α-cristobalite SiO2(101) slab terminated by 4.9 single Si–OH groups per nm² of surface, etch step (*O)3Si(NH2) + HCl(g) → (*O)3SiCl + NH3(g) (HCl replacing NH2), simulation cell of 1.63 nm²
functional: transition-state theory on HSE06-D3(BJ)//r2SCAN+rVV10 with a ωB97M-V cluster correction
remark: r2SCAN+rVV10 missed its lab check on barriers; a higher saddle may lie on the way; the saddle covers only a later part of the step
log10 of the elementary-step rate per free surface site in s⁻¹ from the gas at p = 1 Torr and T = 25 °C: 1.3
log10 of the elementary-step rate per free surface site in s⁻¹ from the gas at p = 1 Torr and T = 250 °C: 1.9
log10 of the elementary-step rate per free surface site in s⁻¹ from the gas at p = 1 Torr and T = 600 °C: 2.2
log10 of the rate constant in s⁻¹ for passage from the adsorbed state through the TS at 25 °C: 1.7
log10 of the rate constant in s⁻¹ for passage from the adsorbed state through the TS at 250 °C: 6.7
log10 of the rate constant in s⁻¹ for passage from the adsorbed state through the TS at 600 °C: 9.5

2×1-reconstructed Ge(001), otherwise Cl-terminated, reaction SbH3(g) → SbH2* + H* (dissociative adsorption) at the two atoms of one dimer (bare Ge and bare Ge), A = 2.56 nm² per surface cell
functional: transition-state theory on rev-vdW-DF2//r2SCAN+rVV10
remark: r2SCAN+rVV10 missed its lab check on barriers
common logarithm of the barrier-crossing frequency per free site, in s⁻¹, from the gas at 1 Torr and 300 °C: 4.4
common logarithm of the barrier-crossing frequency per free site, in s⁻¹, from the gas at 1 Torr and 400 °C: 4.1
common logarithm of the barrier-crossing frequency per free site, in s⁻¹, from the gas at 1 Torr and 500 °C: 3.8
common logarithm of the rate constant in s⁻¹ for the adsorbed reactant to cross the barrier at 300 °C: 6.6
common logarithm of the rate constant in s⁻¹ for the adsorbed reactant to cross the barrier at 400 °C: 7.5
common logarithm of the rate constant in s⁻¹ for the adsorbed reactant to cross the barrier at 500 °C: 8.2